HSE06 hybrid DFT predicts that the Si vacancy near the interface of a SiO2 layer on 4H-SiC(11-20) (in 4H-SiC, 2.3 Å from interface 1, site coordinated by 4 C) (remark: one site in one model; the defect moves or rebonds away from this site; this method missed its lab check) has a transition level above valence band of 4H-SiC (-1/-2) of 2.92 eV, a transition level below conduction band of 4H-SiC (-1/-2) of 0.21 eV, a transition level above valence band of amorphous SiO2 (-1/-2) of 5.32 eV and a transition level below conduction band of amorphous SiO2 (-1/-2) of 2.15 eV.